vdW-DF3-opt2 gives full-Heusler Ni<sub>2</sub>VSn (remark: in its own antiferromagnetic order) a net moment of 0.0 μB per atom. When BeNaO4P (P21/c) is measured, the refractive index is 1.558 (beryllonite, at 589 nm, monoclinic mineral) and the size of the birefringence is 0.009 (beryllonite, single crystal, at 589 nm). PBE+D3 gives beryllonite (BeNaO4P) (P21/c) (remark: of the electrons alone, at long wavelengths) a refractive index of 1.60 and a birefringence of 0.0115.